Simulation summary

rhombohedral InKO2 (space group R-3m) | PBEsol | density: 5.343 g/cm³ | mean distance to the nearest neighbour: 2.344 Å | lattice constant a: 3.315 Å | lattice constant c: 18.21 Å | mean distance from the In site to its 6 nearest neighbours: 2.228 Å
TaSn2PtTe8 (space group P3m1) | vdW-DF2 (remark: doubtful: it includes the strain energy of another functional's geometry) | formation energy: -0.03 eV/atom
monoclinic MgPb2SeSn3Te5 (space group Cm) | WC | calculated band gap: 0.61 eV
rhombohedral CNH6F (space group R3m) | r2SCAN+D3(BJ) | volume: 8.0 Å³/atom
tetragonal Ir2MnPdSn2Ti2 (space group P-4m2) | r2SCAN | density of states within about 0.2 eV of the Fermi level: 0.558 states/eV per atom
hexagonal Co3FeNi3 (space group P63/m), -2.4% biaxial strain parallel to (0001) | rVV10 | density of states within about 0.4 eV of the Fermi level: 0.823 states/eV per atom | spin polarisation near the Fermi level: -39.44 % | largest spin moment on one atom: 2.558 μB
Fe5Co2Ni (space group Cmm2), +2% uniaxial strain along [100] | PBEsol | longest distance from Fe to its first shell of neighbours: 2.444 Å | mean transverse strain: -0.883 %
monoclinic Co2PtSi3Ti3 (space group Cm), uniaxially strained by +3% along [001], zero transverse strain | CHGNet 0.3.0 (machine-learned potential) | energy relative to the unstrained cell: 8.035 meV/atom | uniaxial stress, positive in tension: 5.470 GPa
orthorhombic Ga2InLa3Rh2 (space group Amm2) | HSE06 | density of states within about 0.2 eV of the Fermi level: 0.630 states/eV per atom
tetragonal CaMgSi2Zn (space group I-4m2) | HSE06 | lowest optical phonon at the zone centre (negative if imaginary): 69.03 cm⁻¹
β-O4SnW | optB86b-vdW (remark: doubtful: it includes the strain energy of another functional's geometry) | formation energy: -2.00 eV/atom; vs measured: O4SnW (phase not stated): formation enthalpy = -1163 kJ/mol (298 K)
tetragonal InMnNZn2 (space group P4/mmm), lattice fixed to that of MnCo2InN | r2SCAN | net magnetic moment: 0.60 μB/atom